| Formula | Space group | Case | experiment | Method | Remark | Result |
|---|---|---|---|---|---|---|
| rhombohedral CoPt2Cu2 | R3m, No. 160 | - | - | EAM (force field) | without LO-TO splitting | ω_max(Γ) 267 cm^-1 |
| trigonal V4WCN4 | P3m1, No. 156 | - | - | PET-OMat-S (machine-learned potential) | - | lowest optical phonon frequency at Γ (imaginary shown as negative) 101.6 cm^-1 |
| rhombohedral ordered PbS0.5Se0.5 | R-3m, No. 166 | - | - | PET-OMat-S (machine-learned potential) | - | atomic volume 29 Å^3/atom |
| GeBi2S2Te2 | Imm2 | - | - | PBE | - | atomic volume 31 Å^3/atom |
| Mo | Im-3m | at 4.5 GPa | Mo (bc cubic, Im-3m) at ambient pressure: density = 10.2 g/cm³ (293 K); Mo (bcc, Im-3m) at ambient pressure: a = 3.14 Å (293 K) | r²SCAN | - | unit cell dimension a 3.137 Å; density 10.33 g cm⁻³; mean nearest-neighbour distance 2.716 Å; d_min(Mo–first shell) 2.716 Å; distance from molybdenum to the furthest atom in its first coordination sphere 2.716 Å; ΔV/V_0 -1.578 % |
| cubic ZrN | - | under biaxial strain of +1.5% in the (001) plane | unstrained ZrN (B1, Fm-3m): density = 7.369 g/cm³ (calculated from X-ray lattice constant) | PBE | - | density 7.042 g cm⁻³; mean nearest-neighbour distance 2.282 Å; d_min(Zr–first shell) 2.282 Å; distance from zirconium to the furthest atom in its first coordination sphere 2.332 Å; out-of-plane strain ε_⊥ for the (001) orientation -0.642 % |
| Hf3P2S3 | P-62m | +3.6% uniaxial strain along [11-20] | - | RPBE | - | density of states N(E) averaged over approximately E_F ± 0.2 eV 0.138 states/eV per atom |
| wurtzite ZnS | P63mc, No. 186 | - | - | MACE-MPA-0+D3(BJ) (machine-learned potential) | - | lowest optical phonon frequency at Γ (imaginary shown as negative) 67.68 cm^-1 |
| trigonal Hf4Cr2CN | P-3m1, No. 164 | - | - | PET-OMat-S (machine-learned potential) | - | atomic volume 16 Å^3/atom |
| hexagonal WTiP2Cl2 | P-6m2, No. 187 | - | - | rev-vdW-DF2 | - | atomic volume 17 Å^3/atom |
| orthorhombic YNbB4 | Pmmm, No. 47 | - | - | PET-OMAD-S (machine-learned potential) | - | atomic volume 10 Å^3/atom |
| monoclinic Al2B3N4P | Cm, No. 8 | pressure: 4.5 GPa | - | rev-vdW-DF2 | - | unit cell dimension a 21.72 Å; cell parameter along the b axis 2.870 Å; unit cell dimension c 3.359 Å; density 2.750 g cm⁻³; mean nearest-neighbour distance 1.539 Å |